Compound, Space group, Method, Lattice constant a [Å], Cell length c [Å], Density ρ [g/cm^3], Average distance from each atom to its closest neighbor [Å]
SrPtGa, P63/mmc, DFT-r2SCAN, 4.320, 8.964, 8.077, 2.781